DFT results

Task: estimate the DFT-r2SCAN result for AgInS2O8 in C2/m (remark: doubtful).
Answer: hole mass (harmonic mean over directions) 4.756 m_e

Q: What does DFT-r2SCAN give for Cs₂SrZn₂Se₄ in C2/m (remark: doubtful)?
A: The hole mass (harmonic mean over directions) is 0.768 m_e.

Q: What does r2SCAN+D3(BJ)-ATM+SOC give for a 2D sheet of SnTeS₄ in C2/m (1L)?
A: The hole mass (harmonic mean over directions) is 0.496 m_e.

Task: estimate the r2SCAN+D3(BJ) result for KNa₃O₂ in Imma (remark: doubtful).
Answer: hole mass (harmonic mean over directions) 5.196 m_e

Q: What does DFT-HSE06 give for Hf₃TiN₄Se₂ in Cm?
A: The hole mass (harmonic mean over directions) is 0.470 m_e.

Task: estimate the LAK result for CdAt₂ in R-3m.
Answer: hole mass (harmonic mean over directions) 0.730 m_e

Q: What does DFT-r2SCAN give for Tl₂LiAgI₂Cl₂ in Pmm2?
A: The hole mass (harmonic mean over directions) is 0.528 m_e.

Q: What does DFT-r2SCAN give for PbInGaO₄ in Imma?
A: The hole mass (harmonic mean over directions) is 0.880 m_e.

Q: What does vdW-DF2 give for a 2D sheet of Y₂CI₂ in R-3m (2 monolayers)?
A: The hole mass (harmonic mean over directions) is 0.357 m_e.

Q: What does DFT-PBEsol give for SiC in Cmc2₁?
A: The hole mass (harmonic mean over directions) is 0.742 m_e.
In the lab, SiC (6H, P63mc) shows a hole mass of 1 m_e (single overall value).

Task: estimate the DFT-PBEsol result for Zn4STe3 in I-42m.
Answer: hole mass (harmonic mean over directions) 0.220 m_e, shear modulus (Hill average) 26.47 GPa, Young's modulus (Hill average) 68.74 GPa, elastic constant C11 79.76 GPa and elastic constant C12 45.37 GPa

Q: What does HISS give for PbSnSSe in R-3m (remark: doubtful)?
A: The hole mass (harmonic mean over directions) is 0.087 m_e.

Task: estimate the DFT (LDA) result for In2SiS3 in P-1.
Answer: hole mass (harmonic mean over directions) 0.535 m_e

Q: What does DFT-r2SCAN give for AlIn₃Ge₄O₁₄ in R-3m?
A: The hole mass (harmonic mean over directions) is 2.113 m_e.

Q: What does DFT-PBEsol give for SnGe₂SiSe₈ in P2?
A: The hole mass (harmonic mean over directions) is 0.425 m_e, the shear modulus (Hill average) is 10.77 GPa, the Young's modulus (Hill average) is 26.85 GPa, the Poisson's ratio (Hill average) is 0.246, the longitudinal speed of sound in a polycrystal is 2.624 km/s and the transverse speed of sound in a polycrystal is 1.522 km/s.

Q: What does DFT-PBEsol give for Fr₂Se₃ in Cmc2₁?
A: The hole mass (harmonic mean over directions) is 1.811 m_e, the shear modulus (Hill average) is 6.34 GPa, the Young's modulus (Hill average) is 16.04 GPa, the Poisson's ratio (Hill average) is 0.265 and the longitudinal speed of sound in a polycrystal is 1.812 km/s.

Q: What does DFT-HSE06 give for a sheet of InSiS3?
A: The hole mass (harmonic mean over directions) is 2.516 m_e.

Q: What does DFT-PBEsol give for Fr₂Ni₃Te₄ in Fmmm (remark: doubtful)?
A: The hole mass (harmonic mean over directions) is 0.779 m_e.

Task: estimate the DFT-PBEsol result for rhombohedral BiAlO₃.
Answer: hole mass (harmonic mean over directions) 1.579 m_e

Task: estimate the rVV10 result for a 2D sheet of WSSe in Pmma (1L).
Answer: hole mass (harmonic mean over directions) 0.449 m_e

Task: estimate the DFT-PBEsol result for Ag₄Zn₂TiGeSe₈ in C2 (remark: doubtful).
Answer: hole mass (harmonic mean over directions) 0.947 m_e

Task: estimate the DFT-r2SCAN result for CdHgGeTe₄ in C2.
Answer: hole mass (harmonic mean over directions) 0.238 m_e and energy of mixing from Hg2GeTe4 and Cd2GeTe4 in the I-42m structure 1.239 meV/atom

Task: estimate the DFT-r2SCAN result for ZnCdSn₂O₆ in R3.
Answer: hole mass (harmonic mean over directions) 2.118 m_e, shear modulus (Hill average) 80.84 GPa, Young's modulus (Hill average) 211.9 GPa, energy of mixing from CdSnO3 and ZnSnO3 in the R3c structure 15.35 meV/atom, Poisson's ratio (Hill average) 0.310 and longitudinal speed of sound in a polycrystal 6.410 km/s

Task: estimate the N12 result for RbGaSbH in P3m1 (remark: doubtful).
Answer: hole mass (harmonic mean over directions) 0.098 m_e